amorphous oxide with a metal composition of In:Ga:Zn = 1:1:2, H on metal at an O vacancy holding two H (charge 0); HSE06 on r2SCAN geometries (remark: such values missed their lab check, which had only other elements; a learned potential made the glass; some sites include a lasting rearrangement of the glass); ²H C_Q magnitude (mean of 16 sites) 0.066 MHz; lower end of the range of ²H C_Q magnitudes at 16 sites 0.052 MHz; largest absolute ²H quadrupole coupling constant C_Q among 16 sites 0.089 MHz; standard deviation (1σ) of the magnitude of the ²H quadrupolar coupling constant C_Q over 16 sites 0.011 MHz
interstitial O near the interface of SiO2 on 4H-SiC(1-100), 0.0 Å into the 4H-SiC from interface 2, bonded to 1 C + 1 Si at charge +1, bonded to 2 Si at charge -2; HISS (remark: one site in one model; shallow levels aren't counted; the defect moves or rebonds away from this site); lowest-formation-energy charge state with the Fermi level at the valence band edge of 4H-SiC 0.00 e; stable charge q for a Fermi energy at the 4H-SiC conduction-band edge -2 e
ordered Hf0.5Zr0.5O2 in Pc, No. 7, silicon dopant on a hafnium site adjacent to the oxygen vacancy, on the O site with 2 Hf + 1 Zr neighbours at a mean 2.11 Å, net spin 1 μB at charge +1 and 0 μB at charge 0, in a metastable form at charge +1; r²SCAN (remark: it has rearranged away from the named sites; one charge is never the lowest (negative U); this method missed its lab check); (+/0) thermodynamic transition level above the valence band edge 2.01 eV; (+/0) thermodynamic transition level below the conduction band edge 2.46 eV
heavily doped ZnTe (F-43m) with 3.12% substitution of Te by Sb ([Sb] = 5.6×10²⁰ cm⁻³), periodic array of neutral dopants, at the undoped r2SCAN+rVV10 lattice, no spin-orbit coupling; TASK on r2SCAN geometries (remark: not checked against measurements); EV − EF 0.136 eV; height of the conduction-band minimum (CBM) above the Fermi energy 2.662 eV
indium gallium oxide (amorphous, 2 In per 1 Ga), O atom (neighbours Ga at 1.86 Å (which has 4 O), Ga at 2.08 Å (4 O), In at 2.13 Å (5 O), In at 2.47 Å (6 O); 2.46 Å from the defect) at an O vacancy (charge 0; the missing O was bonded to 1 In and 2 Ga; nearest metals In at 1.8 Å, Ga at 1.8 Å, Ga at 2.7 Å, Ga at 3.0 Å and In at 3.6 Å); HSE06 ΔSCF on r2SCAN geometries (remark: not checked against measurements; a learned potential made the glass; the structure isn't a minimum in HSE06; it may ionize in a larger cell); O 1s XPS binding energy shift vs. the mean over O atoms in the defect-free film 0.29 eV
heavily doped InSb (F-43m) with 6.25% substitution of Sb by N ([N] = 9.0×10²⁰ cm⁻³), periodic array of neutral dopants, at the undoped r2SCAN+rVV10 lattice, no spin-orbit coupling; r²SCAN (remark: not checked against measurements; the doped cell's gap is inverted; the doped cell is a semimetal); ΔEV on doping (host-core aligned) -0.081 eV; fraction of spectral weight preserved at the valence band edge 85 %; N character at the top of the valence band 2.2 %; doping-induced conduction band edge shift (aligned at the host cores) -0.793 eV; spectral weight retained by the conduction band edge 68 %; N character of the CBM 4.2 %
zinc-blende GaP in F-43m, Mg on Ga's site next to a vacancy of P, charge +1, spin 1/2, about C3v symmetry, nucleus: Mg with 3 P at 2.46 Å, part of the defect, 3.95 Å from the atom with the most spin; HSE06 (remark: this charge is never the stable one; the isotropic part lacks core polarization); magnesium-25 hyperfine interaction along the principal axis of weakest coupling -3.67 MHz; intermediate-magnitude principal value of the ²⁵Mg hyperfine tensor -3.67 MHz; largest-magnitude principal value of the ²⁵Mg hyperfine tensor -7.86 MHz
α-cristobalite SiO2(101) at a hydroxyl coverage of 4.9 nm⁻² (one OH per silanol Si), reaction O-SnMe3* + NH3 → O-SnMe2(NH2)* + CH4 (co-reactant's ligand exchange; following O-H* + SnMe4 → O-SnMe3* + CH4; the grafted Sn is bonded to one O of the surface), 1.63 nm² cell; transition-state theory on HSE06-D3(BJ)//r2SCAN+rVV10 with a ωB97M-V cluster correction (remark: r2SCAN+rVV10 missed its lab check on barriers; a higher saddle may lie on the way); base-10 log of the elementary-step rate constant, in s⁻¹, from the adsorbed initial state at 300 °C -3.3; base-10 log of the elementary-step rate constant, in s⁻¹, from the adsorbed initial state at 400 °C -1.1